[CCSD(T)//ωB97X-D3(BJ)] the gas-phase dissociation CO2 → CO + O (remark: not checked against measurements): bond dissociation energy at 0 K = 5.35 eV
[r2SCAN-D4//ωB97X-D3(BJ)] reaction Zn(NCO)2(g) → Zn(NCO)(g) + NCO(g) (remark: not checked against measurements): bond dissociation energy at 0 K = 4.25 eV
[ωB97M-V//ωB97X-D3(BJ)] gas-phase dissociation TiCpH3 → TiCpH2 + H (remark: not checked against measurements): bond dissociation energy at 0 K = 2.28 eV
[r2SCAN-D4//ωB97X-D3(BJ)] AlFBr → AlBr + F (gas phase) (remark: not checked against measurements): bond dissociation energy at 0 K = 4.92 eV
[B2GP-PLYP-D3(BJ)//ωB97X-D3(BJ)] MnCl3 → MnCl2 + Cl (gas phase) (remark: not checked against measurements): bond dissociation energy at 0 K = 1.48 eV
[PBE0-D3(BJ)//ωB97X-D3(BJ)] gas-phase dissociation PMe → P + CH3 (remark: not checked against measurements): bond dissociation energy at 0 K = 2.81 eV
[B2GP-PLYP-D3(BJ)//ωB97X-D3(BJ)] the gas-phase dissociation AlCl3(PH3) → AlCl3 + PH3 (remark: not checked against measurements): bond dissociation energy at 0 K = 0.85 eV
[CCSD(T)//ωB97X-D3(BJ)] OsO3 → OsO2 + O (gas phase) (remark: not checked against measurements; some of this molecule's thresholds have a large triples correction): bond dissociation energy at 0 K = 6.21 eV
[PBE0-D3(BJ)//ωB97X-D3(BJ)] the gas-phase dissociation MnH(CO) → Mn(CO) + H (remark: not checked against measurements; a ligand is only loosely held, with no true bond): bond dissociation energy at 0 K = 2.61 eV
[PBE0-D3(BJ)//ωB97X-D3(BJ)] MgH(OH) → Mg(OH) + H (gas phase) (remark: not checked against measurements): bond dissociation energy at 0 K = 2.79 eV
[B2GP-PLYP-D3(BJ)//ωB97X-D3(BJ)] the gas-phase dissociation SeHPh → SeH + Ph (remark: not checked against measurements): bond dissociation energy at 0 K = 3.19 eV
[ωB97M-V//ωB97X-D3(BJ)] ZrCl2I → ZrCl2 + I (gas phase) (remark: not checked against measurements): bond dissociation energy at 0 K = 3.68 eV